When Ir in place of one Ti atom 1.0 Å below the Si-terminated C54-TiSi2(111) surface (axes a < b < c) is calculated with r2SCAN+rVV10 on rescaled rev-vdW-DF2 geometries (remark: the same calculation in rev-vdW-DF2 missed its lab check on pure metals; the clean surface is partly reconstructed), the energy to replace one titanium atom with iridium using the elemental solids as reservoirs is -0.13 eV and the solute segregation energy (zero at the corresponding site 4.7 Å deep, negative where this site is more stable) is -1.16 eV.

We ran rev-vdW-DF2 on W incorporated at one Si lattice site lying 2.1 Å under the mixed Ru/Si termination of CsCl-type RuSi(110) (remark: this method missed its lab check on pure metals) and found that its energy to replace one silicon atom with tungsten using the elemental solids as reservoirs is 1.52 eV and its solute segregation energy (zero at the corresponding site 4.2 Å deep, negative where this site is more stable) is -0.55 eV.

When P in place of one Si atom in the top plane of the Mo/Si-terminated tetragonal MoSi2(110) surface is calculated with rev-vdW-DF2 (remark: this method missed its lab check on pure metals), the formation energy of substitutional P at the Si site relative to PH3(g) − 3/2 H2(g) and Si(s) is -0.47 eV and the solute segregation energy (zero at the corresponding site 4.5 Å deep, negative where this site is more stable) is -0.24 eV.

When Ru in place of one Ti atom 1.3 Å below the Al-terminated γ-TiAl(110) surface (indices of the four-atom cell) is calculated with rev-vdW-DF2 (remark: this method missed its lab check on pure metals), the energy to replace one titanium atom with ruthenium using the elemental solids as reservoirs is -0.41 eV and the solute segregation energy (zero at the corresponding site 4.2 Å deep, negative where this site is more stable) is -0.44 eV.

When the Al_Ni defect 4.0 Å beneath the Ni/Si-terminated (111) surface of NiSi (b < a < c setting) is calculated with RPBE on rescaled rev-vdW-DF2 geometries (remark: the same calculation in rev-vdW-DF2 missed its lab check on pure metals), the substitution energy of Al for Ni relative to solid Al and ferromagnetic bulk Ni is 1.79 eV.

We ran rev-vdW-DF2 on a substitutional platinum impurity on a host site 0.7 Å below the stepped (211) face of rhodium (remark: this method missed its lab check on pure metals) and found that its energy to replace one rhodium atom with platinum using the elemental solids as reservoirs is -0.34 eV and its solute segregation energy (zero at the corresponding site 4.5 Å deep, negative where this site is more stable) is -0.29 eV.

We ran BEEF-vdW on rescaled rev-vdW-DF2 geometries on a single zinc solute atom on a substitutional site 2.2 Å below the (110) surface of tungsten (remark: the same calculation in rev-vdW-DF2 missed its lab check on pure metals) and found that its energy to replace one tungsten atom with zinc using the elemental solids as reservoirs is 1.28 eV and its solute segregation energy (zero at the corresponding site 4.4 Å deep, negative where this site is more stable) is 0.09 eV.

We ran BEEF-vdW on rescaled rev-vdW-DF2 geometries on the P_Co defect 3.8 Å beneath the Co/Si-terminated (110) surface of CoSi2 (remark: the same calculation in rev-vdW-DF2 missed its lab check on pure metals) and found that its P-for-Co substitutional energy with μ(P) = E(PH3, gas) − (3/2)E(H2, gas) and μ(Co) = E(FM bulk Co) per atom is 1.46 eV.

When a single bromine solute atom on a substitutional site 2.1 Å below the (111) surface of copper is calculated with rev-vdW-DF2 (remark: this method missed its lab check on pure metals), the energy to replace one copper atom with bromine, referred to gaseous HBr less half a molecule of H2 and to solid copper is 2.04 eV and the solute segregation energy (zero at the corresponding site 4.1 Å deep, negative where this site is more stable) is -0.15 eV.

When a single boron solute atom on a substitutional site 2.2 Å below the (111) surface of iridium (off-site relaxation of B) is calculated with r2SCAN+rVV10 on rescaled rev-vdW-DF2 geometries (remark: the same calculation in rev-vdW-DF2 missed its lab check on pure metals), the formation energy of substitutional B at the Ir site relative to BH3(g) − 3/2 H2(g) and Ir(s) is -0.13 eV and the solute segregation energy (zero at the corresponding site 4.4 Å deep, negative where this site is more stable) is -0.83 eV.

When Br in place of one Al atom in the top plane of the Al/Co-terminated CoAl(110) surface (Br relaxes off the site) is calculated with BEEF-vdW on rescaled rev-vdW-DF2 geometries (remark: the same calculation in rev-vdW-DF2 missed its lab check on pure metals), the energy to replace one aluminum atom with bromine, referred to gaseous HBr less half a molecule of H2 and to solid aluminum is 1.06 eV and the solute segregation energy (zero at the corresponding site 4.1 Å deep, negative where this site is more stable) is -4.69 eV.

We ran RPBE on rescaled rev-vdW-DF2 geometries on P in place of one Ti atom 0.2 Å below the Si/Ti-terminated Ti5Si3(0001) surface (P relaxes off the site) (remark: the same calculation in rev-vdW-DF2 missed its lab check on pure metals) and found that its formation energy of substitutional P at the Ti site relative to PH3(g) − 3/2 H2(g) and Ti(s) is -0.09 eV and its solute segregation energy (zero at the corresponding site 5.1 Å deep, negative where this site is more stable) is -1.44 eV.